Simulation summary

[r2SCAN+U] KTl2MoF6 (Fm-3m): E_f = -2.52 eV/atom
[r2SCAN+rVV10] YTa3O9 (#11): calculated E_gap = 3.94 eV
[DFT-r2SCAN] KBaBP2O8 (#9): E_f = -2.75 eV/atom
[r2SCAN+rVV10] InOBr (#59): volume per atom = 21.2 Å³/atom
[strained cells' stresses (r2SCAN+rVV10)] CaAg2S2 (#164): longitudinal elastic modulus (AMSET input) = 109 GPa
[r2SCAN+rVV10] Ru5Rh3 (#25): incompressibility = 328 GPa
[DFT-r2SCAN] NaCu2Te2 (#164), wavelength: 633, thickness: 10: color coordinate a* = 21, b* = -1, CIELAB chroma C*ab = 21, flat-surface absorptance averaged over the solar spectrum = 60 %, luminous transmittance in daylight (10 nm film) = 87 %, width of the photon-energy range with indefinite permittivity = 0.39 eV
[linear response in r2SCAN] TiNb5C5 (#8), spin-orbit: if heavy: λ = 0.39